interstitial O at the asymmetric 35.4° grain boundary (1 -4 1)/(-11 -4 5) (Σ27) in bcc Mo, site ranked 46 of 87 from the most stable by a learned potential, 0.79 solute atoms per nm² / PBEsol + Landauer transport (remark: the same calculation in r2SCAN missed its lab check on pure metals' clean boundaries; the solute changed the boundary's structure) / impurity-induced excess boundary resistance (resistance × area): 0.047 fΩ m² / specific resistance: 0.955 fΩ m² / average reflection probability R for electrons incident from the (1 $\bar{4}$ 1) grain: 54.9 % / average reflection probability R for electrons incident from the ($\bar{1}$1 $\bar{4}$ 5) grain: 54.3 % / Landauer conductance per unit cross-sectional area: 0.5717 ×10¹⁵ S/m²